Computed values

1. pair of bare Cu(111) and, as its reference, amorphous SiO₂ with 4.1 OH/nm², initial uptake of (cyclopentadienyl)tris(dimethylamido)hafnium after the inhibitor 3-hexyne (100 Pa; a layer with a one-molecule gap in each cell wherever it stays), precursor pressure at the surface 10 Pa: transition-state theory on rev-vdW-DF2//r2SCAN+rVV10 (no better than guessing on published processes) (remark: this method missed its lab check on sticking probabilities; first steps on ideal surfaces, not a film's selectivity; one patch of a glass that a learned potential made; the slab has a lower form; this approach missed its lab check on selectivity; uptake on Cu(111) is rough) log10 of the uptake rate on Cu(111) over that on SiO2 (150 °C) -1.6, log10 of the uptake rate on Cu(111) over that on SiO2 (250 °C) -8.5, log10 of the uptake rate on Cu(111) over that on SiO2 (350 °C) -3.1